Simulation summary

* NaPbMgCl6 (P-31c): r2SCAN+rVV10 calculated band gap 0.22 eV